Calculated properties

TASK on r2SCAN geometries run on R3m InGaZnO4 with 11.1% of the In atoms replaced by Tl (1.4×10²¹ cm⁻³), crystal with separate Ga and Zn layers, neutral dopants in a periodic supercell, undoped r2SCAN lattice parameters, without SOC (remark: not checked against measurements) finished: conduction band velocity normalized to the undoped band's at the level one electron per dopant would reach (corrected for the dopant array's band folding) = 0.82, Bloch character of the unfolded conduction band at the filling level for one electron per dopant atom = 59 %, thallium admixture in the conduction band at the level reached if each dopant gave one electron = 30 %, host CB weight on the substitution site before doping (at EF for one electron per dopant) = 2.8 %
LAK on r2SCAN geometries run on heavily tin-doped silicon (Fd-3m, 3.12% of sites substituted, 1.5×10²¹ cm⁻³), periodic neutral impurities, r2SCAN lattice of the undoped host, spin-orbit coupling neglected (remark: not checked against measurements) finished: conduction band velocity normalized to the undoped band's at the level one electron per dopant would reach (corrected for the dopant array's band folding) = 1.01, Bloch character of the unfolded conduction band at the filling level for one electron per dopant atom = 98 %, tin admixture in the conduction band at the level reached if each dopant gave one electron = 4.5 %, host CB weight on the substitution site before doping (at EF for one electron per dopant) = 3.1 %
r²SCAN run on phosphorus-doped germanium (Fd-3m) with a substitutional dopant concentration of 6.8×10²⁰ cm⁻³ (1.56 at.%), periodically repeated neutral dopants, lattice constants fixed at the undoped r2SCAN values, no SOC, L-point conduction band edge (remark: not checked against measurements) finished: Fermi-surface band velocity as a fraction of the undoped band's, corrected for folding by the dopant superlattice = 0.96, spectral weight of the unfolded band at the Fermi surface = 87 %, projection of the band onto P atoms at the Fermi surface = 6.8 %, projected weight of the undoped band on the atom to be replaced, at the Fermi surface = 1.6 %
HSE06 on r2SCAN geometries run on bismuth-doped germanium (Fd-3m) with a substitutional dopant concentration of 6.8×10²⁰ cm⁻³ (1.56 at.%), periodically repeated neutral dopants, lattice constants fixed at the undoped r2SCAN values, no SOC, L-point conduction band edge (remark: not checked against measurements) finished: Fermi-surface band velocity as a fraction of the undoped band's, corrected for folding by the dopant superlattice = 0.98, spectral weight of the unfolded band at the Fermi surface = 91 %, projection of the band onto Bi atoms at the Fermi surface = 6.8 %, projected weight of the undoped band on the atom to be replaced, at the Fermi surface = 1.6 %
LAK on r2SCAN+rVV10 geometries run on Ta-doped 2H-MoS2 (P63/mmc) with 2% of Mo sites substituted (3.7×10²⁰ cm⁻³), periodically doped bulk layered solid, neutral dopants, cell held at the pristine r2SCAN+rVV10 size and shape, no spin-orbit interaction (remark: not checked against measurements) finished: Fermi-surface band velocity as a fraction of the undoped band's, corrected for folding by the dopant superlattice = 0.97, spectral weight of the unfolded band at the Fermi surface = 87 %, projection of the band onto Ta atoms at the Fermi surface = 3.0 %, projected weight of the undoped band on the atom to be replaced, at the Fermi surface = 1.4 %
LAK on r2SCAN geometries run on InGaZnO4:Si (R3m) at a doping concentration of 7.7×10²⁰ cm⁻³ (6.25% of In replaced), crystal with separate Ga and Zn layers, neutral dopants in a periodic supercell, undoped r2SCAN lattice parameters, without SOC (remark: not checked against measurements) finished: Fermi-surface band velocity as a fraction of the undoped band's, corrected for folding by the dopant superlattice = 0.99, spectral weight of the unfolded band at the Fermi surface = 98 %, projection of the band onto Si atoms at the Fermi surface = 0.7 %, projected weight of the undoped band on the atom to be replaced, at the Fermi surface = 1.8 %
HSE06 on r2SCAN geometries run on SiGe (F-43m) with Tl replacing 3.12% of the Si atoms (7.3×10²⁰ cm⁻³), ordered alloy, periodically repeated neutral dopants, lattice constants fixed at the undoped r2SCAN values, no SOC (remark: not checked against measurements) finished: Fermi-surface band velocity as a fraction of the undoped band's, corrected for folding by the dopant superlattice = 0.98, spectral weight of the unfolded band at the Fermi surface = 70 %, projection of the band onto Tl atoms at the Fermi surface = 8.4 %, projected weight of the undoped band on the atom to be replaced, at the Fermi surface = 1.3 %
LAK on r2SCAN geometries run on GaAs (F-43m) with Sn replacing 3.7% of the Ga atoms (8.1×10²⁰ cm⁻³), periodic neutral impurities, r2SCAN lattice of the undoped host, spin-orbit coupling neglected (remark: not checked against measurements) finished: Fermi-surface band velocity as a fraction of the undoped band's, corrected for folding by the dopant superlattice = 0.98, spectral weight of the unfolded band at the Fermi surface = 90 %, projection of the band onto Sn atoms at the Fermi surface = 9.1 %, projected weight of the undoped band on the atom to be replaced, at the Fermi surface = 2.3 %
TASK on r2SCAN geometries run on gallium-doped germanium (Fd-3m) with a substitutional dopant concentration of 8.1×10²⁰ cm⁻³ (1.85 at.%), periodically repeated neutral dopants, lattice constants fixed at the undoped r2SCAN values, no SOC, L-point conduction band edge (remark: not checked against measurements) finished: Fermi-surface band velocity as a fraction of the undoped band's, corrected for folding by the dopant superlattice = 1, spectral weight of the unfolded band at the Fermi surface = 96 %, projection of the band onto Ga atoms at the Fermi surface = 3.5 %, projected weight of the undoped band on the atom to be replaced, at the Fermi surface = 1.9 %
LAK on r2SCAN geometries run on 3C-SiC (F-43m) with Te on 1.56% of the Si sites (7.6×10²⁰ cm⁻³), periodic array of neutral dopants, at the undoped r2SCAN lattice, no spin-orbit coupling (remark: not checked against measurements) finished: Fermi-surface band velocity as a fraction of the undoped band's, corrected for folding by the dopant superlattice = 0.98, spectral weight of the unfolded band at the Fermi surface = 88 %, projection of the band onto Te atoms at the Fermi surface = 14 %, projected weight of the undoped band on the atom to be replaced, at the Fermi surface = 1.2 %
TASK on r2SCAN geometries run on R3m InGaZnO4 with 25% of the Zn atoms replaced by Ti (3.1×10²¹ cm⁻³), crystal with separate Ga and Zn layers, neutral dopants in a periodic supercell, undoped r2SCAN lattice parameters, without SOC (remark: not checked against measurements; dopant states pin the Fermi level, so the carrier count is an estimate) finished: conduction band velocity normalized to the undoped band's at the level one electron per dopant would reach (corrected for the dopant array's band folding) = 0.97, Bloch character of the unfolded conduction band at the filling level for one electron per dopant atom = 90 %, titanium admixture in the conduction band at the level reached if each dopant gave one electron = 5.3 %, host CB weight on the substitution site before doping (at EF for one electron per dopant) = 1.9 %
TASK on r2SCAN geometries run on In2O3 (Ia-3) doped with zirconium to 9.5×10²⁰ cm⁻³ (3.12% of the indium sites), ordered array of neutral impurities, 6 nearest-neighbor O, pure host's r2SCAN lattice, local symmetry 2, spin-orbit coupling neglected (remark: not checked against measurements; another form is close in energy, and other methods may prefer it) finished: Fermi-surface band velocity as a fraction of the undoped band's, corrected for folding by the dopant superlattice = 0.98, spectral weight of the unfolded band at the Fermi surface = 98 %, projection of the band onto Zr atoms at the Fermi surface = 0.4 %, projected weight of the undoped band on the atom to be replaced, at the Fermi surface = 1.7 %
r²SCAN run on β polymorph of Ga2O3 (C2/m) with 6.3×10²⁰ tantalum atoms per cm³ in place of 1.67% of its gallium atoms, ordered array of neutral impurities, 6 nearest-neighbor O, pure host's r2SCAN lattice, spin-orbit coupling neglected (remark: not checked against measurements) finished: Fermi-surface band velocity as a fraction of the undoped band's, corrected for folding by the dopant superlattice = 0.97, spectral weight of the unfolded band at the Fermi surface = 97 %, projection of the band onto Ta atoms at the Fermi surface = 1.7 %, projected weight of the undoped band on the atom to be replaced, at the Fermi surface = 0.9 %
r²SCAN run on O-site-doped ZnO (P63mc, [Br]/([Br]+[O]) = 6.25%, N_Br = 2.6×10²¹ cm⁻³), periodic neutral impurities, r2SCAN lattice of the undoped host, spin-orbit coupling neglected (remark: not checked against measurements) finished: Fermi-surface band velocity as a fraction of the undoped band's, corrected for folding by the dopant superlattice = 0.99, spectral weight of the unfolded band at the Fermi surface = 85 %, projection of the band onto Br atoms at the Fermi surface = 2.0 %, projected weight of the undoped band on the atom to be replaced, at the Fermi surface = 3.7 %
LAK on r2SCAN geometries run on F-43m 3C-SiC with Bi impurities filling 3.7% of the C sites (N_Bi = 1.8×10²¹ cm⁻³), periodic neutral impurities, r2SCAN lattice of the undoped host, spin-orbit coupling neglected (remark: not checked against measurements; the mass is rough, as the band is strongly mixed) finished: Fermi-surface band velocity as a fraction of the undoped band's, corrected for folding by the dopant superlattice = 1.04
LAK on r2SCAN geometries run on β-Ga2O3 (C2/m) with Sb on 4.17% of the Ga sites (1.6×10²¹ cm⁻³), periodic array of neutral dopants, site beside 6 O, at the undoped r2SCAN lattice, site symmetry m, no spin-orbit coupling (remark: not checked against measurements; another form is close in energy, and other methods may prefer it) finished: conduction band velocity normalized to the undoped band's at the level one electron per dopant would reach (corrected for the dopant array's band folding) = 0.94, Bloch character of the unfolded conduction band at the filling level for one electron per dopant atom = 81 %, antimony admixture in the conduction band at the level reached if each dopant gave one electron = 3.5 %, host CB weight on the substitution site before doping (at EF for one electron per dopant) = 2.1 %
LAK on r2SCAN geometries run on F-43m 3C-SiC with Al impurities filling 3.12% of the Si sites (N_Al = 1.5×10²¹ cm⁻³), periodic neutral impurities, r2SCAN lattice of the undoped host, spin-orbit coupling neglected (remark: not checked against measurements) finished: Fermi-surface band velocity as a fraction of the undoped band's, corrected for folding by the dopant superlattice = 0.94, spectral weight of the unfolded band at the Fermi surface = 86 %, projection of the band onto Al atoms at the Fermi surface = 2.9 %, projected weight of the undoped band on the atom to be replaced, at the Fermi surface = 0.9 %
TASK on r2SCAN geometries run on β-Ga2O3 (C2/m) with substitutional W_Ga at a concentration of 3.2×10²¹ cm⁻³ (8.33% of Ga sites), periodic neutral impurity centers of C1h symmetry, 6 O in the first coordination shell, pristine r2SCAN lattice vectors, non-SOC calculation (remark: not checked against measurements) finished: conduction band velocity normalized to the undoped band's at the level one electron per dopant would reach (corrected for the dopant array's band folding) = 0.95, Bloch character of the unfolded conduction band at the filling level for one electron per dopant atom = 92 %, tungsten admixture in the conduction band at the level reached if each dopant gave one electron = 3.2 %, host CB weight on the substitution site before doping (at EF for one electron per dopant) = 4.1 %
r²SCAN run on F-43m 3C-SiC with P impurities filling 6.25% of the Si sites (N_P = 3.0×10²¹ cm⁻³), periodic neutral impurities, r2SCAN lattice of the undoped host, spin-orbit coupling neglected (remark: not checked against measurements) finished: Fermi-surface band velocity as a fraction of the undoped band's, corrected for folding by the dopant superlattice = 0.97, spectral weight of the unfolded band at the Fermi surface = 98 %, projection of the band onto P atoms at the Fermi surface = 9.1 %, projected weight of the undoped band on the atom to be replaced, at the Fermi surface = 4.7 %
HSE06 on r2SCAN geometries run on GaAs (F-43m) with Te replacing 3.7% of the As atoms (8.1×10²⁰ cm⁻³), periodic neutral impurities, r2SCAN lattice of the undoped host, spin-orbit coupling neglected (remark: not checked against measurements) finished: Fermi-surface band velocity as a fraction of the undoped band's, corrected for folding by the dopant superlattice = 1.01, spectral weight of the unfolded band at the Fermi surface = 98 %, projection of the band onto Te atoms at the Fermi surface = 2.7 %, projected weight of the undoped band on the atom to be replaced, at the Fermi surface = 1.4 %
LAK on r2SCAN geometries run on β-Ga2O3 (C2/m) with Sn on 2.5% of the Ga sites (9.5×10²⁰ cm⁻³), periodic array of neutral dopants, site beside 6 O, at the undoped r2SCAN lattice, no spin-orbit coupling (remark: not checked against measurements) finished: Fermi-surface band velocity as a fraction of the undoped band's, corrected for folding by the dopant superlattice = 1, spectral weight of the unfolded band at the Fermi surface = 97 %, projection of the band onto Sn atoms at the Fermi surface = 4.2 %, projected weight of the undoped band on the atom to be replaced, at the Fermi surface = 1.3 %
TASK on r2SCAN geometries run on β-Ga2O3 (C2/m) with substitutional Y_Ga at a concentration of 1.6×10²¹ cm⁻³ (4.17% of Ga sites), periodic neutral impurity centers of C1h symmetry, 6 O in the first coordination shell, pristine r2SCAN lattice vectors, non-SOC calculation (remark: not checked against measurements) finished: conduction band velocity normalized to the undoped band's at the level one electron per dopant would reach (corrected for the dopant array's band folding) = 1, Bloch character of the unfolded conduction band at the filling level for one electron per dopant atom = 94 %, yttrium admixture in the conduction band at the level reached if each dopant gave one electron = 0.7 %, host CB weight on the substitution site before doping (at EF for one electron per dopant) = 2.1 %
TASK on r2SCAN geometries run on SnO2 (P42/mnm) with S on 2.08% of the O sites (1.1×10²¹ cm⁻³), periodic array of neutral dopants, at the undoped r2SCAN lattice, site symmetry m, no spin-orbit coupling (remark: not checked against measurements; another form is close in energy, and other methods may prefer it) finished: conduction band velocity normalized to the undoped band's at the level one electron per dopant would reach (corrected for the dopant array's band folding) = 1, Bloch character of the unfolded conduction band at the filling level for one electron per dopant atom = 96 %, sulfur admixture in the conduction band at the level reached if each dopant gave one electron = 1.7 %, host CB weight on the substitution site before doping (at EF for one electron per dopant) = 0.9 %
r²SCAN run on SiGe (F-43m) with C replacing 0.926% of the Ge atoms (2.2×10²⁰ cm⁻³), ordered alloy, periodically repeated neutral dopants, lattice constants fixed at the undoped r2SCAN values, no SOC (remark: not checked against measurements) finished: conduction band velocity normalized to the undoped band's at the level one electron per dopant would reach (corrected for the dopant array's band folding) = 0.98, Bloch character of the unfolded conduction band at the filling level for one electron per dopant atom = 95 %, carbon admixture in the conduction band at the level reached if each dopant gave one electron = 0.5 %, host CB weight on the substitution site before doping (at EF for one electron per dopant) = 0.5 %